Computed values

compound; case; theory; hole widening, mean in-plane move of the nearest S atoms away from the penetrating species [Å]
one Ne atom on free-standing monolayer 1T-HfS2 with one S vacancy in the upper face; at the TS for diffusion through the layer; r²SCAN+rVV10; 0.38